{"formula": "In₀.₁₂₅Ga₀.₈₇₅Sb–Al₀.₆₂₅Ga₀.₃₇₅Sb heterointerface on GaSb(001)", "xc": "HSE06 with spin–orbit coupling", "Ec(Al₀.₆₂₅Ga₀.₃₇₅Sb) - Ec(In₀.₁₂₅Ga₀.₈₇₅Sb) [eV]": 0.535, "Ev(In₀.₁₂₅Ga₀.₈₇₅Sb) - Ev(Al₀.₆₂₅Ga₀.₃₇₅Sb) [eV]": 0.314, "calculated Eg(In₀.₁₂₅Ga₀.₈₇₅Sb) [eV]": 0.453, "calculated Eg(Al₀.₆₂₅Ga₀.₃₇₅Sb) [eV]": 1.302}
{"formula": "AlP–Al₀.₆₈₇₅Ga₀.₃₁₂₅As heterointerface on GaAs(001)", "xc": "HSE06 with spin–orbit coupling", "Ec(Al₀.₆₈₇₅Ga₀.₃₁₂₅As) - Ec(AlP) [eV]": 0.605, "Ev(AlP) - Ev(Al₀.₆₈₇₅Ga₀.₃₁₂₅As) [eV]": -0.537, "calculated Eg(AlP) [eV]": 1.886, "calculated Eg(Al₀.₆₈₇₅Ga₀.₃₁₂₅As) [eV]": 1.954}
{"formula": "InAs–In₀.₀₆₂₅Al₀.₆₂₅Ga₀.₃₁₂₅Sb heterointerface on GaSb(001)", "xc": "HSE06 with spin–orbit coupling", "Ec(In₀.₀₆₂₅Al₀.₆₂₅Ga₀.₃₁₂₅Sb) - Ec(InAs) [eV]": 1.393, "Ev(InAs) - Ev(In₀.₀₆₂₅Al₀.₆₂₅Ga₀.₃₁₂₅Sb) [eV]": -0.380, "calculated Eg(InAs) [eV]": 0.263, "calculated Eg(In₀.₀₆₂₅Al₀.₆₂₅Ga₀.₃₁₂₅Sb) [eV]": 1.276}
{"formula": "Al₀.₀₆₂₅Ga₀.₉₃₇₅As₀.₄₃₇₅P₀.₅₆₂₅–GaAs₀.₆₂₅P₀.₃₇₅ heterointerface on GaAs(110)", "xc": "HSE06 with spin–orbit coupling", "Ec(GaAs₀.₆₂₅P₀.₃₇₅) - Ec(Al₀.₀₆₂₅Ga₀.₉₃₇₅As₀.₄₃₇₅P₀.₅₆₂₅) [eV]": -0.077, "Ev(Al₀.₀₆₂₅Ga₀.₉₃₇₅As₀.₄₃₇₅P₀.₅₆₂₅) - Ev(GaAs₀.₆₂₅P₀.₃₇₅) [eV]": -0.099, "calculated Eg(Al₀.₀₆₂₅Ga₀.₉₃₇₅As₀.₄₃₇₅P₀.₅₆₂₅) [eV]": 1.725, "calculated Eg(GaAs₀.₆₂₅P₀.₃₇₅) [eV]": 1.548}
{"formula": "InP–In₀.₅Al₀.₃₁₂₅Ga₀.₁₈₇₅As heterointerface on InP(001)", "xc": "HSE06 with spin–orbit coupling", "Ec(In₀.₅Al₀.₃₁₂₅Ga₀.₁₈₇₅As) - Ec(InP) [eV]": 0.008, "Ev(InP) - Ev(In₀.₅Al₀.₃₁₂₅Ga₀.₁₈₇₅As) [eV]": -0.278, "calculated Eg(InP) [eV]": 1.384, "calculated Eg(In₀.₅Al₀.₃₁₂₅Ga₀.₁₈₇₅As) [eV]": 1.114}
{"formula": "β-Al₁.₅In₀.₅O₃–β-Al₁.₅In₀.₂₅Ga₀.₂₅O₃ heterointerface on β-Ga₂O₃(001)", "xc": "a dielectric-dependent hybrid with spin–orbit coupling", "Ec(β-Al₁.₅In₀.₂₅Ga₀.₂₅O₃) - Ec(β-Al₁.₅In₀.₅O₃) [eV]": 0.046, "calculated Eg(β-Al₁.₅In₀.₅O₃) [eV]": 6.107, "calculated Eg(β-Al₁.₅In₀.₂₅Ga₀.₂₅O₃) [eV]": 6.210}
{"formula": "NaNbO₃–LaGaO₃ heterointerface on NaNbO₃(001)", "xc": "a dielectric-dependent hybrid with spin–orbit coupling", "remark": "this method failed a lab check: barrier for electrons", "Ec(LaGaO₃) - Ec(NaNbO₃) [eV]": 2.377}
{"formula": "In0.1875Al0.8125As0.125Sb0.875/InAs on InAs(001)", "xc": "HSE06 with spin–orbit coupling", "Ec(InAs) - Ec(In₀.₁₈₇₅Al₀.₈₁₂₅As₀.₁₂₅Sb₀.₈₇₅) [eV]": -1.366, "Ev(In₀.₁₈₇₅Al₀.₈₁₂₅As₀.₁₂₅Sb₀.₈₇₅) - Ev(InAs) [eV]": 0.293, "calculated Eg(In₀.₁₈₇₅Al₀.₈₁₂₅As₀.₁₂₅Sb₀.₈₇₅) [eV]": 1.372, "calculated Eg(InAs) [eV]": 0.300}
{"formula": "Hg0.5625Mg0.4375Te/MgTe on CdTe(110)", "xc": "HSE06 with spin–orbit coupling", "Ec(MgTe) - Ec(Hg₀.₅₆₂₅Mg₀.₄₃₇₅Te) [eV]": 1.257, "Ev(Hg₀.₅₆₂₅Mg₀.₄₃₇₅Te) - Ev(MgTe) [eV]": 0.672, "calculated Eg(Hg₀.₅₆₂₅Mg₀.₄₃₇₅Te) [eV]": 0.961, "calculated Eg(MgTe) [eV]": 2.891}
{"formula": "Si₀.₉₆₈₇₅Sn₀.₀₃₁₂₅–Si₀.₂₁₈₇₅Ge₀.₇₈₁₂₅ heterointerface on Si₀.₇₅Ge₀.₂₅(001)", "xc": "HSE06 with spin–orbit coupling", "Ec(Si₀.₂₁₈₇₅Ge₀.₇₈₁₂₅) - Ec(Si₀.₉₆₈₇₅Sn₀.₀₃₁₂₅) [eV]": 0.376, "Ev(Si₀.₉₆₈₇₅Sn₀.₀₃₁₂₅) - Ev(Si₀.₂₁₈₇₅Ge₀.₇₈₁₂₅) [eV]": -0.647, "calculated Eg(Si₀.₉₆₈₇₅Sn₀.₀₃₁₂₅) [eV]": 0.982, "calculated Eg(Si₀.₂₁₈₇₅Ge₀.₇₈₁₂₅) [eV]": 0.710}
{"formula": "Si₀.₃₄₃₇₅Ge₀.₆₅₆₂₅–Si heterointerface on Ge(001)", "xc": "HSE06 with spin–orbit coupling", "Ec(Si) - Ec(Si₀.₃₄₃₇₅Ge₀.₆₅₆₂₅) [eV]": -0.589, "Ev(Si₀.₃₄₃₇₅Ge₀.₆₅₆₂₅) - Ev(Si) [eV]": 0.321, "calculated Eg(Si₀.₃₄₃₇₅Ge₀.₆₅₆₂₅) [eV]": 0.737, "calculated Eg(Si) [eV]": 0.469}
{"formula": "Ge/AlAs0.5625P0.4375 on Ge(110)", "xc": "HSE06 with spin–orbit coupling", "remark": "this method failed a lab check: barrier for electrons", "Ec(AlAs₀.₅₆₂₅P₀.₄₃₇₅) - Ec(Ge) [eV]": -0.124}
{"formula": "Al0.3125Ga0.6875As/GaAs on GaP0.75Sb0.25(001)", "xc": "HSE06 with spin–orbit coupling", "Ec(GaAs) - Ec(Al₀.₃₁₂₅Ga₀.₆₈₇₅As) [eV]": -0.229, "Ev(Al₀.₃₁₂₅Ga₀.₆₈₇₅As) - Ev(GaAs) [eV]": -0.180, "calculated Eg(Al₀.₃₁₂₅Ga₀.₆₈₇₅As) [eV]": 1.764, "calculated Eg(GaAs) [eV]": 1.355}
{"formula": "GaAs₀.₈₇₅P₀.₁₂₅–In₀.₁₂₅Al₀.₈₇₅P heterointerface on Al₀.₃₇₅Ga₀.₆₂₅P(001)", "xc": "HSE06 with spin–orbit coupling", "Ec(In₀.₁₂₅Al₀.₈₇₅P) - Ec(GaAs₀.₈₇₅P₀.₁₂₅) [eV]": -0.548, "Ev(GaAs₀.₈₇₅P₀.₁₂₅) - Ev(In₀.₁₂₅Al₀.₈₇₅P) [eV]": 1.075, "calculated Eg(GaAs₀.₈₇₅P₀.₁₂₅) [eV]": 1.585, "calculated Eg(In₀.₁₂₅Al₀.₈₇₅P) [eV]": 2.112}
{"formula": "Si₀.₁₅₆₂₅Ge₀.₈₄₃₇₅–Si₀.₈₁₂₅Ge₀.₀₆₂₅Sn₀.₁₂₅ heterointerface on Si(110)", "xc": "HSE06 with spin–orbit coupling", "Ec(Si₀.₈₁₂₅Ge₀.₀₆₂₅Sn₀.₁₂₅) - Ec(Si₀.₁₅₆₂₅Ge₀.₈₄₃₇₅) [eV]": -0.350, "Ev(Si₀.₁₅₆₂₅Ge₀.₈₄₃₇₅) - Ev(Si₀.₈₁₂₅Ge₀.₀₆₂₅Sn₀.₁₂₅) [eV]": 0.295, "calculated Eg(Si₀.₁₅₆₂₅Ge₀.₈₄₃₇₅) [eV]": 0.362, "calculated Eg(Si₀.₈₁₂₅Ge₀.₀₆₂₅Sn₀.₁₂₅) [eV]": 0.308}
{"formula": "GaSb–In₀.₇₅Ga₀.₂₅As heterointerface on InP₀.₈₁₂₅Sb₀.₁₈₇₅(110)", "xc": "HSE06 with spin–orbit coupling", "Ec(In₀.₇₅Ga₀.₂₅As) - Ec(GaSb) [eV]": -0.974, "Ev(GaSb) - Ev(In₀.₇₅Ga₀.₂₅As) [eV]": 0.711, "calculated Eg(GaSb) [eV]": 0.628, "calculated Eg(In₀.₇₅Ga₀.₂₅As) [eV]": 0.365}
{"formula": "In₀.₀₆₂₅Al₀.₈₇₅Ga₀.₀₆₂₅As–In₀.₁₂₅Ga₀.₈₇₅P heterointerface on GaAs(001)", "xc": "HSE06 with spin–orbit coupling", "Ec(In₀.₁₂₅Ga₀.₈₇₅P) - Ec(In₀.₀₆₂₅Al₀.₈₇₅Ga₀.₀₆₂₅As) [eV]": -0.039, "Ev(In₀.₀₆₂₅Al₀.₈₇₅Ga₀.₀₆₂₅As) - Ev(In₀.₁₂₅Ga₀.₈₇₅P) [eV]": -0.131, "calculated Eg(In₀.₀₆₂₅Al₀.₈₇₅Ga₀.₀₆₂₅As) [eV]": 1.917, "calculated Eg(In₀.₁₂₅Ga₀.₈₇₅P) [eV]": 1.747}
{"formula": "In0.375Ga0.625As0.3125Sb0.6875/In0.1875Al0.125Ga0.6875Sb on GaSb(110)", "xc": "HSE06 with spin–orbit coupling", "Ec(In₀.₁₈₇₅Al₀.₁₂₅Ga₀.₆₈₇₅Sb) - Ec(In₀.₃₇₅Ga₀.₆₂₅As₀.₃₁₂₅Sb₀.₆₈₇₅) [eV]": 0.466, "Ev(In₀.₃₇₅Ga₀.₆₂₅As₀.₃₁₂₅Sb₀.₆₈₇₅) - Ev(In₀.₁₈₇₅Al₀.₁₂₅Ga₀.₆₈₇₅Sb) [eV]": -0.152, "calculated Eg(In₀.₃₇₅Ga₀.₆₂₅As₀.₃₁₂₅Sb₀.₆₈₇₅) [eV]": 0.312, "calculated Eg(In₀.₁₈₇₅Al₀.₁₂₅Ga₀.₆₈₇₅Sb) [eV]": 0.627}
{"formula": "In₀.₇₅Al₀.₂₅As–In₀.₆₂₅Al₀.₂₅Ga₀.₁₂₅As₀.₈₁₂₅P₀.₁₈₇₅ heterointerface on InP(001)", "xc": "HSE06 with spin–orbit coupling", "Ec(In₀.₆₂₅Al₀.₂₅Ga₀.₁₂₅As₀.₈₁₂₅P₀.₁₈₇₅) - Ec(In₀.₇₅Al₀.₂₅As) [eV]": 0.102, "Ev(In₀.₇₅Al₀.₂₅As) - Ev(In₀.₆₂₅Al₀.₂₅Ga₀.₁₂₅As₀.₈₁₂₅P₀.₁₈₇₅) [eV]": 0.119, "calculated Eg(In₀.₇₅Al₀.₂₅As) [eV]": 0.878, "calculated Eg(In₀.₆₂₅Al₀.₂₅Ga₀.₁₂₅As₀.₈₁₂₅P₀.₁₈₇₅) [eV]": 1.099}
{"formula": "In₀.₅₆₂₅Ga₀.₄₃₇₅As–In₀.₆₂₅Al₀.₁₂₅Ga₀.₂₅As heterointerface on In₀.₆₂₅Ga₀.₃₇₅As(001)", "xc": "HSE06 with spin–orbit coupling", "Ec(In₀.₆₂₅Al₀.₁₂₅Ga₀.₂₅As) - Ec(In₀.₅₆₂₅Ga₀.₄₃₇₅As) [eV]": 0.081, "Ev(In₀.₅₆₂₅Ga₀.₄₃₇₅As) - Ev(In₀.₆₂₅Al₀.₁₂₅Ga₀.₂₅As) [eV]": 0.085, "calculated Eg(In₀.₅₆₂₅Ga₀.₄₃₇₅As) [eV]": 0.549, "calculated Eg(In₀.₆₂₅Al₀.₁₂₅Ga₀.₂₅As) [eV]": 0.715}
{"formula": "β-AlIn0.25Ga0.75O3/β-Ga2O3 on β-Al0.25Ga1.75O3(001)", "xc": "a dielectric-dependent hybrid with spin–orbit coupling", "Ec(β-Ga₂O₃) - Ec(β-AlIn₀.₂₅Ga₀.₇₅O₃) [eV]": -0.517, "calculated Eg(β-AlIn₀.₂₅Ga₀.₇₅O₃) [eV]": 5.753, "calculated Eg(β-Ga₂O₃) [eV]": 5.102}
{"formula": "GaAs₀.₃₁₂₅P₀.₆₈₇₅–GaAs₀.₀₆₂₅P₀.₉₃₇₅ heterointerface on GaAs₀.₁₈₇₅P₀.₈₁₂₅(001)", "xc": "HSE06 with spin–orbit coupling", "Ec(GaAs₀.₀₆₂₅P₀.₉₃₇₅) - Ec(GaAs₀.₃₁₂₅P₀.₆₈₇₅) [eV]": -0.078, "Ev(GaAs₀.₃₁₂₅P₀.₆₈₇₅) - Ev(GaAs₀.₀₆₂₅P₀.₉₃₇₅) [eV]": 0.168, "calculated Eg(GaAs₀.₃₁₂₅P₀.₆₈₇₅) [eV]": 2.024, "calculated Eg(GaAs₀.₀₆₂₅P₀.₉₃₇₅) [eV]": 2.114}
{"formula": "InAs₀.₂₅P₀.₇₅–In₀.₁₈₇₅Al₀.₈₁₂₅As heterointerface on InP(001)", "xc": "HSE06 with spin–orbit coupling", "Ec(In₀.₁₈₇₅Al₀.₈₁₂₅As) - Ec(InAs₀.₂₅P₀.₇₅) [eV]": 0.598, "Ev(InAs₀.₂₅P₀.₇₅) - Ev(In₀.₁₈₇₅Al₀.₈₁₂₅As) [eV]": 0.061, "calculated Eg(InAs₀.₂₅P₀.₇₅) [eV]": 1.094, "calculated Eg(In₀.₁₈₇₅Al₀.₈₁₂₅As) [eV]": 1.753}
{"formula": "Cd₀.₁₈₇₅Zn₀.₈₁₂₅O–ZnO heterointerface on ZnO(0001)", "xc": "HSE06 with spin–orbit coupling", "Ec(ZnO) - Ec(Cd₀.₁₈₇₅Zn₀.₈₁₂₅O) [eV]": 0.450, "calculated Eg(Cd₀.₁₈₇₅Zn₀.₈₁₂₅O) [eV]": 1.915, "calculated Eg(ZnO) [eV]": 2.472}
{"formula": "Zn₀.₂₅Mg₀.₇₅S₀.₁₈₇₅Se₀.₈₁₂₅–InP heterointerface on InP(110)", "xc": "HSE06 with spin–orbit coupling", "remark": "this method failed a lab check: barrier for electrons", "Ec(InP) - Ec(Zn₀.₂₅Mg₀.₇₅S₀.₁₈₇₅Se₀.₈₁₂₅) [eV]": -0.552}
{"formula": "In₀.₄₃₇₅Ga₀.₅₆₂₅P–Al₀.₈₇₅Ga₀.₁₂₅As₀.₈₁₂₅P₀.₁₈₇₅ heterointerface on In₀.₄₃₇₅Ga₀.₅₆₂₅P(001)", "xc": "HSE06 with spin–orbit coupling", "Ec(Al₀.₈₇₅Ga₀.₁₂₅As₀.₈₁₂₅P₀.₁₈₇₅) - Ec(In₀.₄₃₇₅Ga₀.₅₆₂₅P) [eV]": -0.108, "Ev(In₀.₄₃₇₅Ga₀.₅₆₂₅P) - Ev(Al₀.₈₇₅Ga₀.₁₂₅As₀.₈₁₂₅P₀.₁₈₇₅) [eV]": 0.093, "calculated Eg(In₀.₄₃₇₅Ga₀.₅₆₂₅P) [eV]": 1.994, "calculated Eg(Al₀.₈₇₅Ga₀.₁₂₅As₀.₈₁₂₅P₀.₁₈₇₅) [eV]": 1.979}
{"formula": "AlAs₀.₄₃₇₅Sb₀.₅₆₂₅–In₀.₆₈₇₅Ga₀.₃₁₂₅As heterointerface on InP(110)", "xc": "HSE06 with spin–orbit coupling", "Ec(In₀.₆₈₇₅Ga₀.₃₁₂₅As) - Ec(AlAs₀.₄₃₇₅Sb₀.₅₆₂₅) [eV]": -0.882, "Ev(AlAs₀.₄₃₇₅Sb₀.₅₆₂₅) - Ev(In₀.₆₈₇₅Ga₀.₃₁₂₅As) [eV]": -0.017, "calculated Eg(AlAs₀.₄₃₇₅Sb₀.₅₆₂₅) [eV]": 1.399, "calculated Eg(In₀.₆₈₇₅Ga₀.₃₁₂₅As) [eV]": 0.500}
{"formula": "AlAs–In₀.₁₂₅Ga₀.₈₇₅P heterointerface on GaAs₀.₈₁₂₅P₀.₁₈₇₅(110)", "xc": "HSE06 with spin–orbit coupling", "Ec(In₀.₁₂₅Ga₀.₈₇₅P) - Ec(AlAs) [eV]": 0.211, "Ev(AlAs) - Ev(In₀.₁₂₅Ga₀.₈₇₅P) [eV]": -0.113, "calculated Eg(AlAs) [eV]": 1.885, "calculated Eg(In₀.₁₂₅Ga₀.₈₇₅P) [eV]": 1.983}
{"formula": "Si₀.₀₃₁₂₅Ge₀.₉₆₈₇₅–Si₀.₃₇₅Ge₀.₆₂₅ heterointerface on Si₀.₀₃₁₂₅Ge₀.₉₆₈₇₅(001)", "xc": "HSE06 with spin–orbit coupling", "Ec(Si₀.₃₇₅Ge₀.₆₂₅) - Ec(Si₀.₀₃₁₂₅Ge₀.₉₆₈₇₅) [eV]": -0.210, "Ev(Si₀.₀₃₁₂₅Ge₀.₉₆₈₇₅) - Ev(Si₀.₃₇₅Ge₀.₆₂₅) [eV]": 0.203, "calculated Eg(Si₀.₀₃₁₂₅Ge₀.₉₆₈₇₅) [eV]": 0.746, "calculated Eg(Si₀.₃₇₅Ge₀.₆₂₅) [eV]": 0.740}
{"formula": "In0.5625Al0.1875Ga0.25As0.75Sb0.25/Al0.1875Ga0.8125Sb on GaSb(001)", "xc": "HSE06 with spin–orbit coupling", "Ec(Al₀.₁₈₇₅Ga₀.₈₁₂₅Sb) - Ec(In₀.₅₆₂₅Al₀.₁₈₇₅Ga₀.₂₅As₀.₇₅Sb₀.₂₅) [eV]": 0.675, "Ev(In₀.₅₆₂₅Al₀.₁₈₇₅Ga₀.₂₅As₀.₇₅Sb₀.₂₅) - Ev(Al₀.₁₈₇₅Ga₀.₈₁₂₅Sb) [eV]": -0.332, "calculated Eg(In₀.₅₆₂₅Al₀.₁₈₇₅Ga₀.₂₅As₀.₇₅Sb₀.₂₅) [eV]": 0.457, "calculated Eg(Al₀.₁₈₇₅Ga₀.₈₁₂₅Sb) [eV]": 0.800}
{"formula": "SrGeO₃–KTaO₃ heterointerface on SrTiO₃(001)", "xc": "a dielectric-dependent hybrid with spin–orbit coupling", "remark": "this method failed a lab check: barrier for electrons", "Ec(KTaO₃) - Ec(SrGeO₃) [eV]": 1.204}
{"formula": "AlAs–Al₀.₅₆₂₅Ga₀.₄₃₇₅As₀.₄₃₇₅P₀.₅₆₂₅ heterointerface on GaAs(001)", "xc": "HSE06 with spin–orbit coupling", "Ec(Al₀.₅₆₂₅Ga₀.₄₃₇₅As₀.₄₃₇₅P₀.₅₆₂₅) - Ec(AlAs) [eV]": -0.043, "Ev(AlAs) - Ev(Al₀.₅₆₂₅Ga₀.₄₃₇₅As₀.₄₃₇₅P₀.₅₆₂₅) [eV]": -0.071, "calculated Eg(AlAs) [eV]": 1.971, "calculated Eg(Al₀.₅₆₂₅Ga₀.₄₃₇₅As₀.₄₃₇₅P₀.₅₆₂₅) [eV]": 1.858}